Simulation summary

Within PBEsol, trigonal Al₆AgCo₃Ru₂ (space group P3̄m1, #164) is found to have a net magnetization of 0.1 μ_B/atom.

Within PBEsol, cubic ReMgSrBaO₆ (space group F4̄3m, #216) (uniaxially strained by +1.5% along [001]) is found to have a net magnetization of 0.1 μ_B/atom.

cubic Os₄PrP₁₂ (space group Im3̄, #204) was studied in PBEsol, where its net magnetization equals 0.1 μ_B/atom.

orthorhombic NiPdMnFe (space group Pmmm, #47) was studied in PW91, where its net magnetization equals 1.9 μ_B/atom.

Within PBEsol, cubic CrTi₃N₄ (space group Pm3̄m, #221) is found to have a net magnetization of 0.3 μ_B/atom.

Sr3RuCoO7 (space group I4mm) was studied in PBE+U, where its net magnetization equals 0.0 μ_B/atom.

monoclinic FeMgO₂ (space group C2/m, #12) was studied in r2SCAN+rVV10 (remark: not the ground state), where its net magnetization equals 0.0 μ_B/atom.

hexagonal Ni₃Mn₃GeP₂ (space group P6̄, #174) was studied in PBEsol, where its net magnetization equals 0.9 μ_B/atom.

trigonal ordered ReS₁.₅Te₀.₅ (space group P3m1, #156) (lattice fixed to that of W₂S₃Te) was studied in PBE+D3(BJ), where its net magnetization equals 0.1 μ_B/atom.

Within PBEsol, hexagonal AgCo (space group P6̄m2, #187) (uniaxially strained by -3% along [112̄0]) is found to have a net magnetization of 0.9 μ_B/atom.

Within r2SCAN, cubic MnSrO₃ (space group Pm3̄m, #221) (remark: not the ground state) is found to have a net magnetization of 0.6 μ_B/atom.

Within PBEsol, orthorhombic MnTiCaSrO₆ (space group Pmmm, #47) (ε_biax = +0.75% in the (001) plane) is found to have a net magnetization of 0.3 μ_B/atom.

Within rev-vdW-DF2, trigonal Re₃WSe₃Te₅ (space group P3m1, #156) is found to have a net magnetization of 0.0 μ_B/atom.

Within vdW-DF, TiNbO4 (space group I-4m2) is found to have a net magnetization of 0.1 μ_B/atom.

Within PBE, orthorhombic Ni₃Au₃Fe₂ (space group Pmmm, #47) is found to have a net magnetization of 1.0 μ_B/atom.

ErZnPb (space group F-43m) was studied in LDA (remark: not the ground state), where its net magnetization equals 0.7 μ_B/atom.

tetragonal Tc₄Gd₂Mg₁₇ (space group I4̄2m, #121) was studied in PBE+U, where its net magnetization equals 0.6 μ_B/atom.

Within WC, orthorhombic ordered K₀.₅Rb₁.₅NiO₂ (space group Amm2, #38) (ε_biax = -2.4% in the (001) plane) is found to have a net magnetization of 0.4 μ_B/atom.

Within HSE06, rhombohedral FeBiO₃ (space group R3c, #161) (remark: not the ground state) is found to have a net magnetization of 1.0 μ_B/atom. When FeBiO3 (perovskite) is measured, the saturation moment per atom is 0.01 μB (in a saturating field, 5 K, weak ferromagnetism of canted antiferromagnet, epitaxial film, SQUID magnetometry).

monoclinic SnNiLa₂O₆ (space group P2₁/c, #14) (ε_biax = +1.5% in the (001) plane) was studied in r2SCANh, where its net magnetization equals 0.2 μ_B/atom.

Ag2GaFeTe4 (space group I-4) was studied in BLYP, where its net magnetization equals 0.4 μ_B/atom.

Within AM05, CoNi2Si (space group Fm-3m) is found to have a net magnetization of 0.3 μ_B/atom.

Within PBE, tetragonal Co₆TaAl (space group P4/mmm, #123) is found to have a net magnetization of 0.7 μ_B/atom.

Within RPBE, orthorhombic Al₅Ni₂CoRu (space group Pmm2, #25) (P = 16 GPa) (remark: doubtful) is found to have a net magnetization of 0.1 μ_B/atom.